Simulation summary

| compound | space group | method | atomic volume [Å3/atom] |
|---|---|---|---|
| Ni2Mn3O8 | P63mc | r2SCAN+U | 10 |